Computed values

At the DFT (PBEsol) level, Cu diffusing along the (112̄2)[11̄00] STGB of hcp Ru (remark: the same calculation in r2SCAN missed its lab check) shows an energy penalty for substitutional occupancy by Cu relative to its most stable state there of 0.00 eV and a relative stability of the Cu_Ru–V_Ru pair (energy above the most stable Cu state there) of 2.35 eV.